Calculated properties

r2SCAN+rVV10 gives an O atom (bonded to N, and to Hf of the surface) of intact adsorbed N2O on bare monoclinic HfO2(-111) (coverage 0.76 per nm²) an O-N bond distance of 1.19 Å, an oxygen–hafnium bond distance to the surface of 2.49 Å and a z coordinate relative to the highest non-hydrogen atom of the slab without adsorbate of 1.3 Å.